Computed values

formula; space group; functional; result
Cr1 Ga1 Te3; Pnma; r²SCAN+rVV10; "mean Bader charge on gallium atoms 0.68 e; mean Bader charge on chromium atoms 1.04 e; mean Bader charge on tellurium atoms -0.57 e"
Sr2AgIn; Fm-3m; r2SCAN; "mean Bader charge on strontium atoms 1.29 e; mean Bader charge on silver atoms -1.15 e; mean Bader charge on indium atoms -1.43 e"
As2 Cs3 Sc1; Ibam; r²SCAN+rVV10; "mean Bader charge on cesium atoms 0.68 e; mean Bader charge on scandium atoms 1.62 e; mean Bader charge on arsenic atoms -1.84 e"
ReMnIr6; P4/mmm; r2SCAN; "mean Bader charge on rhenium atoms 0.86 e; mean Bader charge on manganese atoms 1.02 e; mean Bader charge on iridium atoms -0.31 e"